A sheet of Mo2ReS4Se2 (Cm) (2 layers) was studied in optB88-vdW, where its calculated energy band gap equals 0.00 eV.